Calculations on the reaction MoCl5 → MoCl5* (between the inhibitors) at a full inhibitor layer of butanal (bound by butanal → C4H7O* + ½ H2; 3.8 per nm²) on bare (0001) face of ruthenium (1.57 nm² surface unit cell) with optB88-vdW//r²SCAN+rVV10 (remark: not checked against measurements) yield an adsorbed-product state energy with respect to the isolated reactants of -1.97 eV.

Calculations on MoOCl₃* + Si(CH₃)₃* → MoOCl₂* + SiCl(CH₃)₃* on Mo(110) with rev-vdW-DF2 (remark: this method puts whole depositions too far uphill) yield a ΔE_rxn (species adsorbed separately) of 1.27 eV.